Computed values

| Compound | System | Theory | Remark | Cu 2p3/2 binding energy (referenced to the Fermi level, calibrated to one measured line) [eV] | Cu 2p3/2 binding energy shift relative to the substrate peak [eV] |
|---|---|---|---|---|---|
| bare Cu(110) | surface Cu atom (bonded to 7 Cu, and to C of the adsorbate; 0.1 Å above the adsorbate-free surface's top heavy atom; one of 2 alike) beside the adsorbed product of the step ZnEt2 → ZnEt* + Et*, coverage 0.93 per nm² | PBEsol ΔSCF on r2SCAN+rVV10 geometries | its lab check passed, but had no case like this; the product may have lower forms | 932.51 | -0.30 |